Calculated properties

TPSS gives a Sb atom occupying a Sn lattice site (SbSn) (site 2 of 4) in Sn4SiGe5 (space group Imm2, no. 44) (with 12.5% antimony) a DOS near E_F (about ±0.4 eV) of 0.180 states/eV per atom.
GGA-PBE predicts that SnInAu (space group P3m1, no. 156) has an atomic volume of 25 Å³ per atom.